Calculated properties

r2SCAN run on Ge on Si's site near the interface of HfO2/SiO2 on Si(001), 1.2 Å into the amorphous SiO2 from interface 2, the first interface of SiO2 with HfO2, at a site bonded to 4 O (remark: one site in one model; includes a wider rearrangement of the stack; the same calculation in HSE06 missed its lab check) finished: disproportionation energy U_eff for 2 D^q → D^(q+1) + D^(q−1), q = -1 = -1.25 eV
TASK run on substitutional Si on the C site near the SiO2/4H-SiC(11-20) interface, in 4H-SiC, 3.8 Å from interface 1, site coordinated by 4 Si (remark: one site in one model; the same calculation in HSE06 missed its lab check) finished: disproportionation energy U_eff for 2 D^q → D^(q+1) + D^(q−1), q = +1 = 0.39 eV